* BaSrSH2 in C2/m: SOGGA11-X (remark: doubtful: it includes the strain energy of another functional's geometry) ΔH_mix relative to Ba2SH2 (P-3m1) and Sr2SH2 (P-3m1) 14.46 meV per atom
* HfZrCN in P3m1, Mo substituting for Hf (next to 6 C), 1 in 8: r2SCAN+SOC (remark: doubtful: it includes the strain energy of another functional's geometry) energy of substitution 1.75 eV